Calculated properties

MnCoNiIn in F4̄3m | PBEsol+DMFT | maximum dynamically screened moment of a d shell in the paramagnetic state: 3.639 Bohr magnetons | maximum equal-time d-shell moment: 3.776 Bohr magnetons
TiPd₂ in I4/mmm, +2% uniaxial deformation along [100] | PBEsol+DMFT | maximum dynamically screened moment of a d shell in the paramagnetic state: 0.140 Bohr magnetons | maximum equal-time d-shell moment: 1.589 Bohr magnetons | ratio of the quasiparticle effective mass to the band mass: 1.144